Calculated properties

* α-cristobalite SiO2(101) with 4.9 single silanols per nm², band of the symmetric C-H stretch of CH3 bonded to N (6 modes per cell) at the reacting site after the step Ge-O-H* + Hf(NMe2)4 → Ge-O-Hf(NMe2)3* + HNMe2 (earlier: GeCl4 binds at O-H and loses Cl as HCl, then H2O replaces the grafted group's Cl with OH, releasing HCl (three times)), 1.6 nm² cell: r²SCAN+rVV10 (remark: not checked against measurements; the product may have lower forms) IR intensity per cell with the field normal to the surface 160 km/mol